Calculated properties

When the electron-induced dipolar dissociation of gaseous SnF4(C2H4) into F⁻ and SnF3(C2H4)⁺ is calculated with r²SCAN-D4//ωB97X-D3(BJ) (remark: not checked against measurements), the reaction threshold energy from thermochemistry at 0 K is 9.40 eV. When an O atom (bonded to 1 In and 2 Ga; 3.68 Å from the defect) at an O vacancy (charge 0; the missing O was bonded to 2 In and 1 Zn; nearest metals Zn at 1.6 Å, In at 1.9 Å, In at 2.5 Å, Ga at 3.0 Å and Ga at 3.5 Å) in underdense amorphous InGaZnO4 of density 4.75 g/cm³ is calculated with LAK on r²SCAN geometries (remark: such values missed their lab check; a learned potential made the glass), the ¹⁷O quadrupole coupling constant (C_Q) is 5.24 MHz. When an O atom (neighbours Zn at 1.94 Å (which has 3 O), Zn at 1.97 Å (4 O), Zn at 1.99 Å (4 O), Zn at 2.00 Å (4 O); 3.18 Å from the defect) at an O vacancy (charge 0; the missing O was bonded to 1 In, 1 Ga and 2 Zn; nearest metals Ga at 1.8 Å, Zn at 1.9 Å, Zn at 2.4 Å, In at 2.5 Å and In at 3.4 Å) in a-InGaZnO (In:Ga:Zn = 3:1:2) (convolved with a 1 eV broadening function, energies calibrated on the observed peak of ZnO) is calculated with r²SCAN with a full core hole (remark: such values missed their lab check; a learned potential made the glass), the O K-edge onset energy (σ = 0.25 Mb) is 531.92 eV, the intensity-weighted mean energy of the O K-edge absorption (528–548 eV) is 538.44 eV, the E_peak (O K-edge XAS, peak 1 of 2) is 536.8 eV and the energy position of oxygen K-edge XANES peak 2 of 2 is 541.5 eV. We ran RPBE on interstitial C at the asymmetric 35.4° grain boundary (1 -4 1)/(-11 -4 5) (Σ27) in bcc W (site ranked 1 of 77 from the most stable by a learned potential, 0.78 solute atoms per nm²) (remark: not checked against measurements; the solute changed the boundary's structure) and found that its solute segregation energy with respect to the most stable solute site in bulk W (negative for attraction) is -3.04 eV. When wurtzite GaN (stress-free) is calculated with r²SCAN+rVV10 (remark: not checked against measurements), the electromechanical coupling factor kt² is 1.6 %. We ran binary-encounter-Bethe (BEB) theory on Hartree-Fock orbitals with an ωB97M-V threshold on gaseous InH2 (name: indium dihydride) (remark: not checked against measurements) and found that its electron-impact TICS at 50 eV is 5.31 Å², its electron-impact TICS at 70 eV is 5.38 Å², its electron-impact TICS at 100 eV is 5.10 Å², its electron-impact TICS at 200 eV is 4.05 Å², its electron-impact TICS at 500 eV is 2.47 Å² and its electron-impact TICS at 1000 eV is 1.54 Å². We ran r²SCAN on O-deficient, Sm-doped monoclinic ZrO2 (P21/c), 18.8% of cation sites holding Sm and 4.69% of O sites empty for charge neutrality (σ = 0, single SQS configuration, Zr26Sm6O61) (remark: not checked against measurements) and found that its average high-frequency dielectric constant ε∞ is 4.66. When the reactant complex (RC) for TiI4 + (CH3)3CNH2 → Ti((CH3)3CNH)I3 + HI (protolysis, gas phase) (spin multiplicity 1) is calculated with ωB97X-D3(BJ), the entropy relative to the separated reactants at 298 K and 1 bar is -174.0 J/(mol K) and the net charge of the first reactant fragment from Hirshfeld population analysis is -0.27 e. We ran r²SCAN-D4//ωB97X-D3(BJ) on the gas-phase dissociative ionization e⁻ + BCl3(NMe3) → BCl3 + NMe3⁺ + 2 e⁻ (remark: not checked against measurements) and found that its reaction threshold energy from thermochemistry at 0 K is 8.69 eV. We ran ωB97X-D3(BJ) on gaseous TaMeCl (name: chloro(methyl)tantalum) (remark: a ground state's spin is unsure) and found that its zero-point vibrational energy is 0.936 eV, its minimum harmonic frequency ω_min is 72 1/cm and its largest harmonic wavenumber is 3143 1/cm. We ran PBEsol ΔSCF on r²SCAN+rVV10 geometries on a C atom (in a molecule with no bond to the surface; bonded to 3 H and N; one of 8 alike) of intact adsorbed Sn(NMe2)4 on amorphous SiO2 with 4.1 OH per nm² (coverage 0.69 per nm²) (remark: not checked against measurements; one small patch, and a learned potential made the glass; the surface is metastable, as it has a lower form; at best metastable, as a reacted form is lower) and found that its ΔEB(C 1s) vs. gas-phase Sn[N(CH3)2]4 (C bonded to 3 H and N) is 0.55 eV. We ran r²SCAN on Pd_Al–V_Al defect complex in Al3Pd2 in No. 164 (remark: not checked against measurements; its lowest form is 2 × Al vacancy plus Pd interstitial; a lower path may exist) and found that its ΔVm for basal-plane hops is 3.4 Å³, its harmonic TST attempt frequency (Vineyard) for basal-plane hops is 13 THz and its modulus of the saddle-point imaginary phonon frequency for migration perpendicular to the c axis is 3.8 THz. We ran rev-vdW-DF2//r²SCAN+rVV10 on the reaction Si3H8(g) → SiH(SiH3)2* + H* (dissociative adsorption) at two bonded surface atoms (bare Ge and bare Ge) on otherwise hydrogen-covered germanium (110) surface (1.36 nm² surface cell) (remark: not checked against measurements) and found that its adsorption energy before reaction (negative if bound) is -0.48 eV and its energy of the product relative to the separated reactants is -1.42 eV. When the gas-phase oxidative addition Ir(EtCp) + HI → IrH(EtCp)I is calculated with ωB97X-D3(BJ), the Ir Hirshfeld charge (first reactant) is 0.04 e, the d(I–H) of the reacting bond in the second reactant is 1.61 Å, the BO_Mayer(I–H) of the reacting bond in reactant 2 is 0.99 and the Hirshfeld charge at the I center of the second reactant is -0.06 e. We ran a collision-limit estimate on ωB97M-V//PBE0-D3(BJ) on the gas-phase reaction GeMe3(SiH3) → GeMe3 + SiH3 (remark: not checked against measurements) and found that its log10 of the upper limit to the high-pressure-limit rate constant (s⁻¹) at 200 °C is -15.4, its log10 of the upper limit to the high-pressure-limit rate constant (s⁻¹) at 300 °C is -9.5 and its log10 of the upper limit to the high-pressure-limit rate constant (s⁻¹) at 400 °C is -5.4. When Ca-doped polar orthorhombic (Pca2_1) HfO2 with Ca on 3.12% of cation sites, compensating vacancies on 1.56% and uncompensated vacancies on 1.56% of the O sites (all stresses relaxed to zero, one SQS model Hf31CaO62, homogeneous (not domain-wall) switching with polar and spacer layers swapped) is calculated with LDA (remark: the same calculation in r2SCAN+rVV10 missed its lab check; real films switch at far lower fields), the intrinsic coercive field from the maximum slope of the switching path, forward is 14.4 MV/cm and the Ec (intrinsic, max. path slope, backward) is 10.5 MV/cm. When an ordered monolayer of the phosphonic acid C18H39O3P (R-PO(OH)2 → RPO3H* + H*, R = octadecyl, H* on a surface anion) on bare wurtzite ZnO(10-10) is calculated with BEEF-vdW on rev-vdW-DF2 geometries (remark: not checked against measurements; a small difference, which magnifies errors; at one density or more, protons moved, so the layer isn't quite the equation's product), the differential reaction energy per molecule from 2.39 to 2.98 molecules/nm² (negative = favorable) is -2.6 eV. We ran PBEsol on r²SCAN+rVV10 geometries on a shorted thin-film capacitor of wurtzite-structured ZnO(0001) with O-terminated RuO2(101) as top and bottom electrodes (8 cation planes thick, rutile RuO2 strained to fit the film, abrupt single-domain model) (remark: the same calculation in HSE06 missed its lab check; carriers spilled into the film in r2SCAN+rVV10, so barriers and fields reflect a pinned band edge, not the interface) and found that its electron Schottky barrier height with polarization pointing away from the interface is 0.47 eV, its φBn at the interface where P points from the film into the electrode is -0.59 eV, its Φp (P pointing away from the interface) is 0.24 eV and its hole Schottky barrier height with polarization pointing toward the interface is 1.31 eV. When wurtzite-type Al0.67Sc0.33N with gallium substituted on 8.33% of the cation sites ((0001) film, +1% biaxial strain, one Al28Sc16Ga4N48 SQS) is calculated with LDA (remark: not checked against measurements), the open-circuit LA velocity along c, vL^D is 8.13 km/s. When [Bi(NH3)4(H2O)4]³⁺ in aqueous solution (distorted dodecahedral, singlet) is calculated with ωB97M-V/SMD//B3LYP-D4 with no outer waters, the energy of the highest occupied molecular orbital is -10.365 eV, the energy of the lowest unoccupied molecular orbital (which may be diffuse) is 0.426 eV, the continuum solvation energy is -1713.7 kJ/mol and the dipole moment about the center of mass is 6.47 D. We ran r²SCAN on bismuth on an antimony site at a coherent twin boundary (CTB) on (111) in GaSb (gallium antimonide) in No. 216 (rotational twin, charge state 0) (remark: not checked against measurements) and found that its segregation energy at the site closest to the fault plane (negative = bound) is -0.010 eV and its Δγ per 1% of sites (dilute random solution estimate) is 0.1 mJ/m². When a Zn atom (bonded to 5 O; to 4 O without the defect; 3.06 Å from the defect) at interstitial H (charge -1; as H on metal; nearest metals Ga at 1.6 Å, In at 1.9 Å, Ga at 2.7 Å, Zn at 3.1 Å and Ga at 3.2 Å) in a-InGaZnO (In:Ga:Zn = 2:2:1) is calculated with LAK on r²SCAN geometries (remark: such values missed their lab check; a learned potential made the glass; usually not the lowest form at this charge), the C_Q(⁶⁷Zn) is 22.9 MHz. When the Si adatom on the Si termination of C40-TaSi2(10-12) (ideal bulk truncation, energetically most favorable termination) is calculated with RPBE (remark: the same calculation in r2SCAN missed its lab check on pure metals' adatoms; uses lower magnetic states in which it wasn't relaxed; this ideal face wouldn't be stable in equilibrium), the migration energy Em for motion along [010] is 0.82 eV, the Em along [010] (from the lowest metastable state on the path) is 0.41 eV, the migration barrier across [010] is 1.02 eV and the barrier height for diffusion across [010] (lowest metastable state on the path taken as zero) is 0.63 eV. We ran PBE0-D3(BJ)//ωB97X-D3(BJ) on gaseous WF(NH2) (name: amidofluorotungsten) (remark: a ground state's spin is unsure) and found that its electronic energy of the quintet relative to the triplet is -0.26 eV. We ran HSE06 on r²SCAN geometries on an O atom (bonded to 1 In and 2 Ga; 2.70 Å from the defect) at an O vacancy holding one H (charge -1; as H on metal; the missing O was bonded to 3 In and 1 Ga; nearest metals Ga at 2.3 Å, In at 2.3 Å, In at 2.4 Å, In at 2.5 Å and Zn at 3.1 Å) in a-InGaZnO (In:Ga:Zn = 1:2:1) (remark: such values missed their lab check; a learned potential made the glass; it may ionize in a larger cell; metals trap two of the electrons, and in HSE06 such forms are almost never as stable as charge +1; includes a lasting rearrangement of the glass) and found that its ¹⁷O quadrupole coupling constant (C_Q) is 5.89 MHz. We ran transition-state theory with Eckart tunneling on ωB97M-V//ωB97X-D3(BJ) on the gas-phase reaction Ru(C2H5)Cp(CO) + SiH3NHSiH3 → RuH(N(SiH3)2)(C2H5)Cp(CO) (second reactant: a molecular model of an imide bridge; surface modeled: silicon nitride) (remark: not checked against measurements) and found that its log₁₀ reaction probability per collision (100 °C, high-pressure limit) is -16.7, its log₁₀ reaction probability per collision (200 °C, high-pressure limit) is -14.6, its log₁₀ reaction probability per collision (300 °C, high-pressure limit) is -13.2 and its log₁₀ reaction probability per collision (400 °C, high-pressure limit) is -12.2. We ran transition-state theory on ωB97M-V//r²SCAN+rVV10 on tricarbonyl(trimethylenemethane)ruthenium adsorbed on Si(100)-(2×1) with two H per dimer, one on each dimer atom (A = 1.18 nm², P = 10 Pa) (remark: not checked against measurements) and found that its log10 of the fractional coverage of physisorbed or chemisorbed intact molecules in equilibrium with the gas at 250 °C, not counting reactions is -9.1. When C4H6O6 in water (singlet, protonated at alcohol O ×2 and carboxyl O ×2; ligand, in any protonation state: L-tartrate) is calculated with B3LYP-D4/C-PCM with no outer waters, the O–H distance for the bond involving the most positive hydrogen atom is 0.977 Å and the E_ZPE is 299.2 kJ/mol. We ran GGA-PBEsol on off-center Cl on Nb's site in Nb in Im-3m (remark: not checked against measurements) and found that its defect formation energy relative to the lowest-energy Cl site is 0.17 eV. We ran ωB97X-D3(BJ) on gaseous Ge(OH)(dmap) (name: (1-dimethylamino-2-propoxo)(hydroxo)germanium) and found that its shortest distance from the central germanium atom to a ligand oxygen atom is 1.827 Å, its longest Ge–O distance from the central atom to a ligand is 1.844 Å, its Ge–N separation is 2.186 Å, its smallest N–Ge–O bond angle is 81 °, its θ_max(N–Ge–O) is 88 ° and its O–Ge–O angle is 98 °. When gaseous GeOBr2 (name: dibromooxogermanium) is calculated with ωB97M-V//ωB97X-D3(BJ), the ionization energy without geometry relaxation is 10.45 eV. When the point defect Cu_{Al} in rhombohedral lanthanum aluminate (global-minimum configuration found for each charge state) is calculated with HSE (remark: rough, as the host's stress is far from linear; the supercell may bias an open shell's anisotropy; not checked against measurements), the lowest principal value of the force dipole tensor at defect charge q = 0 (positive when it dilates the crystal) is 3.4 eV, the middle principal value of the elastic dipole tensor Pij at q = 0 (positive = expands the crystal) is 5.0 eV and the maximum eigenvalue of the elastic dipole tensor Pij for q = 0 (positive = expansive) is 5.0 eV.